Computed values

1. (311)-oriented ordered Sc3In0.5Ga0.5 surface (space group Fm-3m): r²SCAN surface energy 1.37 J/m2